Calculated properties

When the interstitial O$_{2}$ molecule in InGaZnO$_{4}$ (amorphous) (at a site beside a void where it rests at charge 0 as a triplet O2 molecule, with O bonded to no metal, and O bonded to no metal) is calculated with r2SCAN (remark: a learned potential made the glass; not checked against measurements, and a related check on crystals missed; one site in one model; includes a lasting rearrangement of the glass), the transition level below conduction band (0/-2) is 0.43 eV and the transition level below conduction band (0/-1) is 0.75 eV.